compound  system  method  remark  result
wurtzite AlN with Sc on 50% of the cation sites, with the dopants filling adjacent basal planes in turn  stress-free, Al24Sc24N48 cell, single domain  DFT (LDA)  -  piezoelectric constant e33 2.04 C m⁻²; piezoelectric constant e31 -0.60 C m⁻²; piezoelectric constant e15 -0.33 C m⁻²; piezoelectric stress constant e31,f of a clamped thin film -2.01 C m⁻²
polar Pca2₁ ZrO₂ containing Al on 6.25% of cation sites together with compensating O-site vacancies on 1.56% of O sites  (111)-oriented film, ε = -1% (biaxial), one Zr₃₀Al₂O₆₃ special quasirandom structure, monodomain, x1 along the long cell axis, x3 along P referenced to fluorite  DFT (LDA)  not checked against measurements; functionals disagree widely  piezoelectric constant e33 -4.06 C m⁻²